Simulation summary

We ran PBEsol on the (112̄0) face of lead tin selenide (Pb₃Sn₂Se₅) (space group R3̄m) (slab thickness = 4.3 Å) and found that its IP is 4.66 eV. We ran vdW-DF3-opt1 on the (010) face of intermetallic SrGaBi (space group Pnma) (slab thickness = 9.7 Å) and found that its IP is 3.81 eV. We ran TASK on a film, in (010) orientation, of S2 Si1 (ca. 12 Å thick) and found that its IP is 7.05 eV. When the (110) face of strontium magnesium antimonide (Sr₂MgSb₂) (space group Cmc2₁) (slab thickness = 9.2 Å) is calculated with TASK, the IP is 2.88 eV. When the (001) surface of KCN (space group Pmmn) (21.1 Å film) is calculated with r²SCAN+rVV10, the IP is 6.71 eV. We ran r2SCAN on the (001) face of yttrium silver selenide (YAgSe₂) (space group P4̄2₁m) (slab thickness = 12.8 Å) and found that its IP is 5.46 eV. We ran HSE06 on the (100) face of ordered CdS₀.₂Se₀.₈ (space group I4̄) (slab thickness = 9.5 Å) and found that its IP is 6.14 eV. We ran MS2 on the (001) surface of YScN2 (space group I41/amd) (13.9 Å film) and found that its IP is 3.32 eV.